Task: estimate the r²SCAN result for Fe substituting for Mg in MgLa2InN in P4/mmm (1 in 6).
Answer: lattice constant a 5.212 Å, lattice parameter c 4.370 Å, mean dopant–neighbour distance over the 2 closest atoms 1.952 Å and volume change per atom -1.165 %

Q: What does r²SCAN give for the Sb_{Hg} defect (site 2 of 2) in ordered Cd₀.₂₅Hg₀.₇₅Se in Pmn2₁ (8.33% Sb)?
A: The lattice constant a is 8.756 Å, the lattice constant b is 7.586 Å, the lattice parameter c is 7.202 Å, the mean dopant–neighbour distance over the 4 closest atoms is 2.792 Å and the volume change per atom is 1.594 %.

Task: estimate the r²SCAN result for Ge substituting for Ga in Mo2GaC MAX phase in P63/mmc (1 in 8).
Answer: lattice constant a 3.072 Å, lattice parameter c 12.97 Å, mean dopant–neighbour distance over the 12 closest atoms 2.885 Å and volume change per atom 0.110 %

Q: What does r²SCAN give for the Au_{Co} defect (next to 4 Co and 8 Pt) in FeCo₂Pt₃Ni₂ in P4mm (25% Au)?
A: The lattice constant a is 2.786 Å, the lattice parameter c is 13.61 Å, the mean dopant–neighbour distance over the 12 closest atoms is 2.786 Å and the volume change per atom is 3.360 %.

Task: estimate the r²SCAN result for YPt₂Cu in I4/mmm.
Answer: lattice constant a 4.136 Å and lattice parameter c 7.916 Å

Q: What does r²SCAN give for the Ti_{Bi} defect in YCd₂BiO₆ in R3 (1 in 4)?
A: The lattice constant a is 5.648 Å, the lattice parameter c is 14.82 Å, the mean dopant–neighbour distance over the 6 closest atoms is 2.004 Å and the volume change per atom is -1.820 %.

Task: estimate the PBEsol result for Sn substituting for Si in Cr4Al13Si4 in I-4m2 (1 in 8).
Answer: lattice constant a 7.696 Å, lattice parameter c 10.88 Å, mean dopant–neighbour distance over the 4 closest atoms 2.611 Å and volume change per atom 1.655 %

Task: estimate the r²SCAN result for Ga substituting for Ge in Li2MgGeS4 in I-4 (1 in 5).
Answer: lattice constant a 5.632 Å, lattice parameter c 10.56 Å, mean dopant–neighbour distance over the 4 closest atoms 2.278 Å and volume change per atom 0.085 %